Computed values

Compound & Space group & Case & Functional & Remark & Result \\
\hline
interstitial Ir in amorphous Nb2O5 & - & q = +1 e, averaged over the simulation cells & r2SCAN meta-GGA & a learned potential made the glass & Bader atomic charge of Ir at the TS of the hop 0.76 e; transition-state total magnetic moment for migration 0.0 μ_B; Ir nearest-neighbor distance at the top of the migration barrier 1.96 Å; host strain energy at the saddle point of the hop 2.10 eV \\
HfN & Fm-3m & Ir diffusion via vacancies, replacing hafnium, with a hafnium-site vacancy as its partner & r2SCAN meta-GGA & - & net Bader charge of the Ir atom in the transition state -0.47 e; m_Ir at the TS 0 μ_B; relaxation volume at the saddle point 8.2 Å3; minimum Ir-N distance at the transition state 1.99 Å; minimum Ir-Hf distance at the transition state 2.55 Å \\